DFT results

## γ-CuMoO4
r2SCAN+U (on a learned potential's structures, which DFT didn't relax again where its forces were small, with any size correction from that potential's own relaxations) results
remark: here with no correction for the supercell's size
O vacancy migration barrier along the lowest-energy path: 1.53 eV

## Sc3Zr7Mo2N12 [C2/m, no. 12]
r²SCAN results
energy relative to competing phases: 32 meV/atom
density of states at the Fermi level: 0.22 per eV per atom